{"formula": "AuAsO₃", "sg": "#12", "case": "(100) face, 9.7-Å-thick slab", "xc": "r2SCAN meta-GGA", "remark": "doubtful: the gap is so narrow that the bands may be crossed or inverted", "theoretical VBM–CBM gap [eV]": 0.07}
{"formula": "tetragonal CaTiO₃ perovskite", "measured": "CaTiO3 (Pnma): band gap = 3.5 eV (approximate value)", "xc": "GW (G₀W₀@r²SCAN)", "theoretical VBM–CBM gap [eV]": 3.95}
{"formula": "ordered ZrSe₀.₅S₁.₅", "sg": "#6", "xc": "HSE03", "theoretical VBM–CBM gap [eV]": 1.24}
{"formula": "Cd₂GeSe₄", "sg": "#121", "case": "(101) face, 21.0-Å-thick slab", "xc": "HSE06 hybrid DFT", "theoretical VBM–CBM gap [eV]": 2.30}
{"formula": "MnAlSi", "sg": "#107", "xc": "TM", "theoretical VBM–CBM gap [eV]": 0.71}
{"formula": "TiP₂S₆", "sg": "#146", "case": "free-standing 2D crystal, 1 ML", "xc": "EV93", "theoretical VBM–CBM gap [eV]": 1.55}
{"formula": "MnFe₂Pt", "sg": "#139", "case": "(100) face, 5.4-Å-thick slab", "xc": "HSE12s", "remark": "not the ground state", "theoretical VBM–CBM gap [eV]": 0.00}
{"formula": "ScZnSn", "sg": "Pnma", "case": "(010) surface, 8.6 Å film", "xc": "HSEsol", "theoretical VBM–CBM gap [eV]": 0.00}
{"formula": "SrWO4", "sg": "Cmc21", "case": "(010) surface, 14.5 Å film", "xc": "HISS", "theoretical VBM–CBM gap [eV]": 4.47}
{"formula": "In2PAs", "sg": "P4/mmm", "case": "(110) surface, 8.3 Å film", "xc": "HSE06 hybrid DFT", "theoretical VBM–CBM gap [eV]": 0.00}
{"formula": "Ta₅W₄Zn", "case": "(101)-cut slab, ~13 Å slab cut parallel to {510} of the cubic parent structure, with Nb occupying the outermost Ta sites", "xc": "HSE06 hybrid DFT", "theoretical VBM–CBM gap [eV]": 0.00}
{"formula": "FeC₆Sn₂N₆", "sg": "#147", "case": "free-standing 2D crystal, 1 ML", "xc": "HSE12s+SOC", "theoretical VBM–CBM gap [eV]": 5.27}